Calculated properties

When the (0 0 1) Mg4Rh3Cu surface (No. 139) (terminated by 2 Mg over 2 Rh and, on the other side, terminated by RhCu over 2 Mg) is calculated with DFT-r2SCAN, the surface energy γ̄ (mean of top and bottom surfaces) is 1.61 J/m2 and the average of the principal surface stresses (mean of both faces, tension positive) is 0.7 N/m.
When a S_i center in bulk Janus 2H-molybdenum sulfide selenide is calculated with r2SCAN+rVV10 with HSE06 band edges (remark: further charges may be stable), the 0–0 transition energy for hole capture starting from charge state -2 is 0.96 eV, the reorganization energy for hole capture by the q = -2 defect is 0.13 eV, the mean phonon energy ħω for hole capture at q = -2 is 16 meV, the classical barrier ΔEb for non-radiative hole capture in the -2 charge state is 1.29 eV, the vertical emission energy for radiative hole capture by the -2 state is 0.83 eV and the spectral width of the emission at T = 300 K (h⁺ capture, initial q = -2) is 0.20 eV.
When the (1 0 0) YMgCu4 surface (No. 216) (terminated by Y over 2 Cu) is calculated with DFT-r2SCAN, the WF is 2.79 eV.
We ran DFT-r2SCAN on hole self-trapping in high-temperature La2WO6 and found that its energy gain upon self-trapping is 0.93 eV, its energy level above the valence band maximum is 2.25 eV and its distortion energy E_dist is 1.32 eV.